DFT results

ωB97M-V without VV10//ωB97X-D3(BJ) run on gaseous ScBr3, name: scandium tribromide (remark: not checked against measurements) finished: isotropic static electronic polarizability = 14.9 Å3
LDA run on polar orthorhombic (Pca21) ZrO₂ with Ge on 6.25% of the cation sites, (001) film, -2% biaxial strain, Zr₃₀Ge₂O₆₄ SQS cell, homogeneous polarization switching with polar and spacer layers interchanged (remark: the same calculation in r2SCAN+rVV10 missed its lab check; real films switch at far lower fields) finished: homogeneous-switching coercive field from the path's steepest slope, forward = 7.8 MV/cm, E_c (intrinsic, max. path slope, backward) = 7.8 MV/cm
r2SCAN run on t-phase (P42/nmc) Hf₀.₅Zr₀.₅O₂ with Ca dopants on 3.12% of cation sites and both compensating (1.56%) and uncompensated (1.56%) vacancies on the O sublattice, σ = 0, single SQS configuration, Zr₁₆Hf₁₅CaO₆₂ (remark: the same calculation in r2SCAN+rVV10 missed its lab check) finished: energy relative to the polar orthorhombic Pca2_1 phase = 33.9 meV per formula unit
r2SCAN+rVV10 run on perovskite SrTiO3, (110) film at +2% biaxial strain, space group Cc (remark: not checked against measurements) finished: ⟨Sr–X⟩ bond length = 2.761 Å, min. Sr bond length = 2.626 Å, CN_eff(Sr) = 11.4, largest Sr displacement magnitude u_max from ideal positions = 0.12 Å, ⟨Ti–X⟩ bond length = 1.950 Å, min. Ti bond length = 1.875 Å
optB88-vdW//rev-vdW-DF2 run on the reaction Ru(C6H6)(chd)* → Ru(chd)* + C6H6* on Ru(0001) precovered with 7.5 O per nm², 1.59 nm² cell, chd: 1,3-cyclohexadiene (remark: the same calculation in rev-vdW-DF2 missed its lab check on clean surfaces' barriers; DFT didn't follow the whole path; the saddle is mainly another motion than the bond's breaking) finished: forward activation barrier from the adsorbed reactant = 1.11 eV
r2SCAN+rVV10 run on (101) facet of SiO₂ (α-cristobalite) terminated by NH₂ at an areal density of 4.9 nm⁻², band of the Si-N stretch of NH2 bonded to Si (mixed with the motion of the slab's own bonds; one mode per cell) at the reacting site before the step N-H* + SiMe3(NMe2) → N-SiMe3* + HNMe2, supercell cross-section 1.6 nm² (remark: one of several forms of this termination) finished: d_avg of the bonds involved in the stretching mode = 1.706 Å, Cartesian force constant of the bonded pair projected onto the bond axis = 22.6 eV/Å², weight of the assigned motion in the band = 71 %
HSE06-D3(BJ)//r2SCAN+rVV10 run on α-AlF₃(011̄2) at its fivefold-coordinated site, reaction Al(C2H5)2* + F* + Zn(C2H5)2(g) → Al(C2H5)3* + ZnF(C2H5)(g) at a top Al atom (originally bonded to 5 F), 1.92 nm^2 surface supercell (remark: not checked against measurements; a state may be metastable) finished: reaction energy of ligand uptake = 1.09 eV
HSE06 on r2SCAN geometries run on a-InGaZnO (In:Ga:Zn = 4:2:3), In atom (bonded to 6 O; 3.72 Å from the defect) at interstitial H (charge -1; as a hydroxyl; nearest metals Ga at 2.4 Å, Zn at 2.5 Å, Ga at 2.8 Å, Ga at 2.9 Å and In at 3.0 Å) (remark: such values missed their lab check, which had only other elements; a learned potential made the glass; it may ionize in a larger cell; metals trap two of the electrons, and in HSE06 such forms are almost never as stable as charge +1; includes a lasting rearrangement of the glass) finished: C_Q(¹¹⁵In) = 164 MHz
PBE0-D3(BJ)//ωB97X-D3(BJ) run on gas-phase dissociative ionization e⁻ + i-C3F7OCH3 → CF3CF(O)CF3⁺ (rearranged) + CH3 + 2 e⁻, parent molecule: heptafluoroisopropyl methyl ether finished: thermochemical onset at 0 K = 11.51 eV
LDA run on rutile TiO₂ supercell (8 formula units) with 2 Al substituting for Ti and 2 F for O, most stable configuration found, fully relaxed cell, monoclinic Cm, parent rutile axes with a ≤ b, monodomain, constant strain, T = 0 K (remark: the same calculation in r2SCAN+rVV10 missed its lab check; undoped rutile TiO2 comes out much too soft) finished: ε_r along c between E = −1 and +1 MV/cm = 66.6, induced polarization P_ind at E = 1 MV/cm (along c, stiffer polarity) = 5.58 μC/cm², volumetric energy density stored at a c-axis bias of 1 MV/cm of the stiffer polarity = 2.71 J/cm³, polarization change ΔP from 0 to 1 MV/cm along the softer of the ±c directions = 6.05 μC/cm², stored energy density at 1 MV/cm along c (softer field polarity) = 3.03 J/cm³
r2SCAN-D4/SMD//B3LYP-D4 run on HF attack on a Hf(OH)₃-OHf(OH)₃ cluster representing HfO₂ with Hf–O bond rupture in aqueous medium, 1 M etchant, 3 more waters treated explicitly, bond from the metal to the incoming group forms first (remark: this method missed its lab check; the change with temperature is unreliable; the metal has fewer neighbors than in many solids, so may react far more easily than its film; the metal may hold too few waters; ωB97M-V's barriers on metals are below measured ones; forms with a further bridge, which can be much lower, were left out) finished: log10 of the per-bond transition state theory rate in s⁻¹ at 80 °C in 1 M etchant = 5.2
DD-PBE0 on r2SCAN geometries run on an extra Ru atom in amorphous Al3O3N, charge +2, Fermi level at mid-gap, mean over cells' lowest sites (remark: not checked against measurements; a learned potential made the glass) finished: formation energy with μ_Ru set to the energy of an isolated Ru atom = -2.31 eV
r2SCAN run on S substituting for Rh at the Σ3 (112)[1-10] symmetric tilt grain boundary in CsCl-type RhAl, one solute atom per 0.87 nm² (remark: not checked against measurements) finished: minimum segregation energy over all sites, relative to a substitutional site in bulk RhAl (negative if bound) = -1.56 eV
PBE0-D3(BJ) run on gas-phase reaction Cu(OEt) → CuH + MeCHO (remark: not checked against measurements) finished: reaction enthalpy at 298 K = 54.9 kJ/mol, reaction entropy at 298 K and 1 bar = 139 J/(mol K)
r2SCAN run on a-InGaZnO (In:Ga:Zn = 1:1:4), Zn atom (bonded to 4 O; 3.50 Å from the defect) at interstitial H (charge -1; as H on metal; nearest metals In at 1.8 Å, Ga at 2.4 Å, Zn at 2.6 Å, Zn at 2.7 Å and Ga at 3.3 Å) (remark: such values missed their lab check; a learned potential made the glass; usually not the lowest form at this charge) finished: ⁶⁷Zn quadrupolar coupling constant C_Q = -17.6 MHz, quadrupole asymmetry parameter η = 0.51
a collision-limit estimate on ωB97M(2)//PBE0-D3(BJ) run on gas-phase reaction W(CO)3 → W(CO)2 + CO (remark: not checked against measurements) finished: upper limit of log10 k∞ (k∞ in s⁻¹) at 200 °C = -11.3, upper limit of log10 k∞ (k∞ in s⁻¹) at 300 °C = -6.0, upper limit of log10 k∞ (k∞ in s⁻¹) at 400 °C = -2.4
r2SCAN run on the C11b WSi2(110) / 7.1 C atoms per nm² / C11b WSi2(110) junction, listed from the bottom up, close-packed rows parallel (remark: an idealized interface; a lower structure may exist) finished: mean Bader net charge q of the C atoms in the interfacial layer = -1.13 e, d_min(C-Si) = 1.84 Å, d_min(C-W) = 2.29 Å
r2SCAN run on vacancy-compensated Sr-doped HfO₂ (monoclinic, P21/c) with 3.12% Sr on cation sites and 1.56% vacancies on O sites, lattice-matched to the polar phase's (111) plane under 0% biaxial strain, own minimum-energy orientation, cation disorder from a single Hf₃₁SrO₆₃ SQS (remark: not checked against measurements; the monoclinic phase is strongly distorted) finished: smallest pseudocubic lattice constant = 5.071 Å, intermediate axis length of the pseudocubic unit cell = 5.174 Å, long-axis lattice parameter of the pseudocubic cell = 5.424 Å
HSE06+rVV10 on r2SCAN+rVV10 geometries run on single Pt adatom on freestanding graphene with one C vacancy, lattice expanded 2% in both in-plane directions (remark: not checked against measurements; leaving the opening costs more) finished: trans-sheet penetration energy barrier measured from the as-landed position = 2.34 eV
r2SCAN+rVV10 run on HfCl₄ on hydroxylated bixbyite In₂O₃(111) with 3.4 bridging OH per nm², molecularly adsorbed at 0.56 per nm² (remark: at best metastable, as a reacted form is lower in r2SCAN+rVV10; a bond of the surface opens) finished: sum of the net atomic Bader charges over the adsorbate = -0.14 e, adsorption-induced change in vacuum level, ΔE_vac = 1.19 eV
PBE0-D3(BJ)//ωB97X-D3(BJ) run on the reactant complex of the gas-phase insertion AlH(CH3)2 + SiF2 → AlH(SiF2CH3)(CH3), singlet (remark: not checked against measurements) finished: ΔH(298 K) relative to separated reactants = -104.0 kJ/mol
PBEsol ΔSCF on r2SCAN geometries run on metal-insulator-metal stack (amorphous HfO₂, TiN(001) electrodes, O excess of 5.2 atoms/nm²), Ti atom (bonded to 1 O at 2.00 Å and 5 N at 2.07 to 2.21 Å; 2.5 Å from the defect's centre; in the electrode's outer plane) at interstitial H (2.4 Å into the amorphous HfO2 from the electrode's outer plane) in a stack (remark: atoms' shifts narrowly missed their lab check; one small model of the interface; the stack has a lower, rebuilt form) finished: E_B(Ti 2p3/2) relative to E_F, calibrated to one measured peak = 456.23 eV, Ti 2p core-level shift relative to the mean binding energy inside the defect-free electrode = 0.73 eV, initial-state term of the Ti 2p XPS chemical shift, measured from the mean peak position within the electrode of the model without the defect = 0.76 eV, final-state contribution to the Ti 2p core-level shift relative to the mean line inside the electrode without the defect = -0.03 eV
HSE06 on r2SCAN geometries run on InGaZnO₄ quenched into the amorphous state at 270 K ps⁻¹, In atom (bonded to 6 O; 2.37 Å from the defect) at an O vacancy (charge 0; the missing O was bonded to 1 In, 1 Ga and 2 Zn; nearest metals Zn at 1.7 Å, Zn at 1.7 Å, Ga at 1.7 Å, In at 2.4 Å and In at 3.4 Å) (remark: such values missed their lab check, which had only other elements; a learned potential made the glass; includes a lasting rearrangement of the glass) finished: C_Q(¹¹⁵In) = -268 MHz
r2SCAN run on RhSi [Pnma, No. 62], Co_Rh center (remark: not checked against measurements; it's magnetic in only some functionals) finished: ΔE_f relative to the most stable Co site (Rh-rich limit set by E_f = 0 for a native defect) = 1.65 eV, ΔE_f relative to the most stable Co site (Si-rich limit set by E_f = 0 for a native defect) = 0.00 eV, formation energy relative to the most stable Co site, at the midpoint of the chemical potential range = 0.00 eV